First-principles data

Formula, System, Theory, Mean C-Cu bond length to the surface [angstrom], Mean N-Cu bond length to the surface [angstrom], "Bader charge of the largest adsorbed moiety of a molecule, averaged over the molecules [e]", "Δμ_z of the cell relative to the uninhibited surface, with z along the outward normal and positive meaning positive end outward [e Å]"
clean Cu(110) surface, "full inhibitor layer of (dimethylamino)trimethylsilane (bound by SiMe3(NMe2) → SiC5H14N* + ½ H2), 1.08 nm² surface unit cell, packing density 1.9 molecules/nm²", r2SCAN+rVV10, 2.09, 2.10, -0.40, 0.75